We ran MACE-MPA-0 (machine-learned potential) on neutral antisite Pd on the Ga sublattice in Y2PdGa (Fm-3m, no. 225) (32-atom cell, from the pure elements) and found that its formation energy is -0.66 eV. When neutral antisite Zr on the Mg sublattice in MgZr3O (Pm-3m, no. 221) (35-atom cell) is calculated with PBEsol, the calculated highest occupied to lowest unoccupied eigenvalue gap is 0.000 eV. When the (10-10) surface of CsRb3Au4 (R-3m) (8.3 Å film) is calculated with HSE06, the calculated energy band gap is 1.63 eV. We ran HISS on ordered Ga0.8Al0.2Sb (I-4m2, no. 119) and found that its calculated smallest direct gap is 1.247 eV. Measurements on Ga0.8Al0.2Sb (alloy, F-43m) find a band gap of 0.94 eV (300 K, cast ingot, p-type 8.6e17 to 2.8e18 cm-3, optical).